Computed values

We ran HISS on orthorhombic Sc3ZnN(110) (No. 63) (6.3 Å film) and found that its vacuum work function is 2.9 eV.
When orthorhombic CaGaAl2(001) (No. 62) (5.6 Å film) is calculated with PBEsol (remark: doubtful), the vacuum work function is 3.9 eV.
We ran r2SCAN on rhombohedral Hf2ZrTiN4(11-20) (No. 166) (6.3 Å film) and found that its vacuum work function is 3.2 eV.
When a (100)-oriented film of CaFe2SiP (about 8 Å thick, with Ba for the outermost Ca) is calculated with vdW-DF-cx, the vacuum work function is 2.7 eV.
When a (001)-oriented film of TiPt4 (about 14 Å thick (on the ordered crystal's own axes), with Ir for the outermost Pt) is calculated with OFR2, the vacuum work function is 4.8 eV.
When tetragonal InGaAsSb(110) (No. 99) (8.1 Å film) is calculated with TM, the vacuum work function is 4.1 eV.
When tetragonal NbAu(110) (No. 123) (6.0 Å film) is calculated with PBEsol, the vacuum work function is 4.4 eV.
We ran r2SCAN on tetragonal V3Cr5(110) (No. 123) (4.0 Å film) and found that its vacuum work function is 4.7 eV.
When tetragonal Cr3Mn4(101) (No. 139) (8.2 Å film) is calculated with r2SCAN, the vacuum work function is 4.2 eV.
When a (110)-oriented film of Zr2MnRh (about 11 Å thick, with Fe for the outermost Mn) is calculated with PBEsol, the vacuum work function is 4.2 eV.
We ran HSE06 on the (001) surface of ZrPtGa2 (Pnma) (14.8 Å film) and found that its vacuum work function is 4.1 eV.
When cubic Cr4AlTe8(001) (No. 216) (16.6 Å film) is calculated with HSE06 (remark: doubtful: this k-mesh is coarse for a metal), the vacuum work function is 5.4 eV.
When monoclinic FePt(100) (No. 12) (13.0 Å film) is calculated with PBEsol, the vacuum work function is 5.1 eV.
When orthorhombic Au5Ag2Al(100) (No. 55) (14.0 Å film) is calculated with r2SCAN, the vacuum work function is 4.6 eV.
When orthorhombic AuAg(001) (No. 51) (10.0 Å film) is calculated with PBEsol, the vacuum work function is 5.1 eV.
When monoclinic Pd5Ag7(100) (No. 12) (12.9 Å film) is calculated with WC, the vacuum work function is 4.9 eV.